DFT results

PtCo<sub>4</sub>Al<sub>5</sub> (P4/m) by r2SCAN+SOC -> density of states within about 0.2 eV of the Fermi level 0.341 states/eV per atom, largest spin moment on one atom 0.634 μB, largest orbital moment on one atom, in size 0.017 μB
Y<sub>6</sub>Al<sub>3</sub>O<sub>2</sub> (I4/mmm) by DFT (PBEsol) (remark: without LO-TO splitting) -> top optical phonon 344 cm-1
SnSTe (Pm), Pm-type order, 43% pairs of dissimilar atoms by r2SCAN+rVV10 -> volume 27.9 Å³/atom
MgCu<sub>5</sub>S<sub>5</sub>Se (P3m1) by HSE03 -> density of states within about 0.4 eV of the Fermi level 0.563 states/eV per atom
Cs<sub>2</sub>InBiBr<sub>6</sub> (Fm-3m), ε<sub>biax</sub> = +1% in the (001) plane by r2SCAN meta-GGA -> mean electron mass 0.18 m_e
WSSe (R3m) by RPA@r2SCAN -> energy relative to the P3m1 order with 13% unlike pairs -6.143 meV/atom
Hg2SiTe4 (I-42m) by vdW-DF2 -> mean electron mass 0.09 m_e
Ta<sub>3</sub>Ir<sub>3</sub>Ge<sub>2</sub>Si (P-62m) by optB88-vdW (remark: doubtful: the average over energy may be far from the value at the Fermi level itself, and can even change the other way) -> density of states within about 0.2 eV of the Fermi level 0.857 states/eV per atom